Computed values

Crystal  Space group  Case  measured  Theory  Theoretical band gap Eg [eV]
chalcopyrite CuInS₂  I4̄2d  (1 1 0) surface, 5.8 Å thick layer  bulk CuInS2 (chalcopyrite, I-42d): band gap 1.5 eV  PBEsol  0.9
Co2ZnGe  Fm-3m  -  -  PBEsol  0.0
CaSiTe₃  R3m  -  -  r2SCAN+rVV10  0.0
W₂MoS₆  Cm  ultrathin sheet, N = 3 layers  -  HSE06@PBE  1.6
Co2PtNiAl4  Amm2  -  -  PBE  0.0
Mg₂ZnSi₃N₆  Cm  -  -  HSE06@PBE  2.6
Ge₅Sn₂C₅  Pm  -  -  PBE+D3(BJ)  0.0
Zn₆SeTe₅  C2  (1 0 0) surface, 12.7 Å thick layer  -  HSE06@PBE  2.4